## ThBe₂C₂ [Fddd, orthorhombic]
DFT-PBE results
magnetic moment per atom: 0.00 Bohr magnetons per atom

## RbCaSb [P4/nmm, tetragonal]
r²SCAN+rVV10 results
crystal density: 3.40 g/cm³
cohesive energy: 2.94 eV per atom

## CaNi4B [P6/mmm]
DFT-PBE results
calculated VBM–CBM gap: 0.00 eV

## NaCaScO3 [C2/m]
DFT-r2SCAN results
calculated VBM–CBM gap: 4.40 eV